formula	symmetry	method	remark	highest Γ-point phonon frequency [cm^-1]
ZnSiN$_{2}$	P3m1	PBEsol+U	without LO-TO splitting	991